Crystal & System & Method & Remark & Energy relative to the bulk monoclinic (P21/c) phase and free H2O at 0 K [meV per cation] \\
\hline
a free-standing (101) film of 8 cation layers cut from monoclinic (P21/c) Hf0.5Zr0.5O2 & Hf and Zr in alternate planes, with 2 H2O taken up on each face per 41 Å² cell & LDA on r2SCAN+rVV10 geometries & not checked against measurements & 78.0 \\